DFT results

Boltzmann equation in PET-MAD, on a structure that the potential relaxed and DFT didn't gives KBeAs in P-6m2 (temperature: 300, grain: 50) a share of the lattice thermal conductivity that is tunnelling between modes at 300 K by the Boltzmann equation in a learned potential of 0.0 %, a share of the heat-carrying phonons' scattering that is by four-phonon collisions at 300 K by the Boltzmann equation in a learned potential of 26 %, a free path beyond which half of the heat is carried at 300 K by the Boltzmann equation in a learned potential of 40.9 nm and a mean lattice thermal conductivity in grains of 50 nm at 300 K by the Boltzmann equation in a learned potential of 8.17 W/(m K). Boltzmann equation in PET-MAD, on a structure that the potential relaxed and DFT didn't gives scheelite-type barium tungstate in I41/a, tetragonal (temperature: 300) a share of the lattice thermal conductivity that is tunnelling between modes at 300 K by the Boltzmann equation in a learned potential of 8 %, a share of the heat-carrying phonons' scattering that is by four-phonon collisions at 300 K by the Boltzmann equation in a learned potential of 13 % and a free path beyond which half of the heat is carried at 300 K by the Boltzmann equation in a learned potential of 17.9 nm. Boltzmann equation in PET-MAD, on a structure that the potential relaxed and DFT didn't predicts that TlLa2CuS4 in Cmcm (temperature: 300) has a share of the lattice thermal conductivity that is tunnelling between modes at 300 K by the Boltzmann equation in a learned potential of 22 %, a share of the heat-carrying phonons' scattering that is by four-phonon collisions at 300 K by the Boltzmann equation in a learned potential of 22 % and a free path beyond which half of the heat is carried at 300 K by the Boltzmann equation in a learned potential of 3.7 nm. Boltzmann equation in PET-MAD, on a structure that the potential relaxed and DFT didn't gives CsTa(BO3)2 in R-3m (temperature: 300) a share of the lattice thermal conductivity that is tunnelling between modes at 300 K by the Boltzmann equation in a learned potential of 18 %, a share of the heat-carrying phonons' scattering that is by four-phonon collisions at 300 K by the Boltzmann equation in a learned potential of 23 % and a free path beyond which half of the heat is carried at 300 K by the Boltzmann equation in a learned potential of 2.9 nm. Boltzmann equation in PET-MAD, on a structure that the potential relaxed and DFT didn't predicts that ZnNaAs in F-43m, cubic (temperature: 300, grain: 50) has a share of the lattice thermal conductivity that is tunnelling between modes at 300 K by the Boltzmann equation in a learned potential of 8 %, a share of the heat-carrying phonons' scattering that is by four-phonon collisions at 300 K by the Boltzmann equation in a learned potential of 17 %, a free path beyond which half of the heat is carried at 300 K by the Boltzmann equation in a learned potential of 10.3 nm and a mean lattice thermal conductivity in grains of 50 nm at 300 K by the Boltzmann equation in a learned potential of 1.17 W/(m K). Boltzmann equation in PET-MAD, on a structure that the potential relaxed and DFT didn't gives RhNaO2 in R-3m, rhombohedral (temperature: 300) a share of the lattice thermal conductivity that is tunnelling between modes at 300 K by the Boltzmann equation in a learned potential of 0.0 %, a share of the heat-carrying phonons' scattering that is by four-phonon collisions at 300 K by the Boltzmann equation in a learned potential of 10 % and a free path beyond which half of the heat is carried at 300 K by the Boltzmann equation in a learned potential of 68.6 nm. Boltzmann equation in PET-MAD, on a structure that the potential relaxed and DFT didn't gives CaBe2As2 in P-3m1 (temperature: 300, grain: 50) a share of the lattice thermal conductivity that is tunnelling between modes at 300 K by the Boltzmann equation in a learned potential of 1 %, a share of the heat-carrying phonons' scattering that is by four-phonon collisions at 300 K by the Boltzmann equation in a learned potential of 15 %, a free path beyond which half of the heat is carried at 300 K by the Boltzmann equation in a learned potential of 46.5 nm and a mean lattice thermal conductivity in grains of 50 nm at 300 K by the Boltzmann equation in a learned potential of 11.6 W/(m K). Boltzmann equation in PET-OMAD, on a structure that the potential relaxed and DFT didn't gives PtBaI6 in C2/c, monoclinic (temperature: 300) a share of the lattice thermal conductivity that is tunnelling between modes at 300 K by the Boltzmann equation in a learned potential of 31 %, a share of the heat-carrying phonons' scattering that is by four-phonon collisions at 300 K by the Boltzmann equation in a learned potential of 14 % and a free path beyond which half of the heat is carried at 300 K by the Boltzmann equation in a learned potential of 8.5 nm. Boltzmann equation in PET-MAD, on a structure that the potential relaxed and DFT didn't predicts that SnTlCsTe5 in I4/mcm, tetragonal (temperature: 300) has a share of the lattice thermal conductivity that is tunnelling between modes at 300 K by the Boltzmann equation in a learned potential of 32 %, a share of the heat-carrying phonons' scattering that is by four-phonon collisions at 300 K by the Boltzmann equation in a learned potential of 15 % and a free path beyond which half of the heat is carried at 300 K by the Boltzmann equation in a learned potential of 5.5 nm. Boltzmann equation in PET-MAD, on a structure that the potential relaxed and DFT didn't predicts that Cs2RbSbO3 in P21 (temperature: 300) has a share of the lattice thermal conductivity that is tunnelling between modes at 300 K by the Boltzmann equation in a learned potential of 38 %, a share of the heat-carrying phonons' scattering that is by four-phonon collisions at 300 K by the Boltzmann equation in a learned potential of 17 % and a free path beyond which half of the heat is carried at 300 K by the Boltzmann equation in a learned potential of 13.6 nm. Boltzmann equation in PET-OMAD, on a structure that the potential relaxed and DFT didn't predicts that scandium niobate in C2/m, monoclinic (temperature: 300) has a share of the lattice thermal conductivity that is tunnelling between modes at 300 K by the Boltzmann equation in a learned potential of 6 %, a share of the heat-carrying phonons' scattering that is by four-phonon collisions at 300 K by the Boltzmann equation in a learned potential of 6 % and a free path beyond which half of the heat is carried at 300 K by the Boltzmann equation in a learned potential of 30.3 nm. Boltzmann equation in PET-MAD, on a structure that the potential relaxed and DFT didn't predicts that 2H-CuScO2 in P63/mmc (temperature: 300) has a share of the lattice thermal conductivity that is tunnelling between modes at 300 K by the Boltzmann equation in a learned potential of 1 %, a share of the heat-carrying phonons' scattering that is by four-phonon collisions at 300 K by the Boltzmann equation in a learned potential of 13 % and a free path beyond which half of the heat is carried at 300 K by the Boltzmann equation in a learned potential of 75.8 nm. Boltzmann equation in PET-MAD, on a structure that the potential relaxed and DFT didn't gives PtSiS in P213, cubic (temperature: 300) a share of the lattice thermal conductivity that is tunnelling between modes at 300 K by the Boltzmann equation in a learned potential of 0.0 %, a share of the heat-carrying phonons' scattering that is by four-phonon collisions at 300 K by the Boltzmann equation in a learned potential of 5 % and a free path beyond which half of the heat is carried at 300 K by the Boltzmann equation in a learned potential of 227.9 nm. Boltzmann equation in PET-MAD, on a structure that the potential relaxed and DFT didn't gives Al2CaSe4 in Cccm, orthorhombic (temperature: 300, grain: 50) a share of the lattice thermal conductivity that is tunnelling between modes at 300 K by the Boltzmann equation in a learned potential of 12 %, a share of the heat-carrying phonons' scattering that is by four-phonon collisions at 300 K by the Boltzmann equation in a learned potential of 13 %, a free path beyond which half of the heat is carried at 300 K by the Boltzmann equation in a learned potential of 7.5 nm and a mean lattice thermal conductivity in grains of 50 nm at 300 K by the Boltzmann equation in a learned potential of 1.32 W/(m K). Boltzmann equation in PET-MAD, on a structure that the potential relaxed and DFT didn't gives FeWSi in F-43m, cubic (temperature: 300) a share of the lattice thermal conductivity that is tunnelling between modes at 300 K by the Boltzmann equation in a learned potential of 0.0 %, a share of the heat-carrying phonons' scattering that is by four-phonon collisions at 300 K by the Boltzmann equation in a learned potential of 3 % and a free path beyond which half of the heat is carried at 300 K by the Boltzmann equation in a learned potential of 154.3 nm. Boltzmann equation in PET-MAD, on a structure that the potential relaxed and DFT didn't predicts that Cs2SiP2 in Ibam (temperature: 300) has a share of the lattice thermal conductivity that is tunnelling between modes at 300 K by the Boltzmann equation in a learned potential of 4 %, a share of the heat-carrying phonons' scattering that is by four-phonon collisions at 300 K by the Boltzmann equation in a learned potential of 14 % and a free path beyond which half of the heat is carried at 300 K by the Boltzmann equation in a learned potential of 12.2 nm.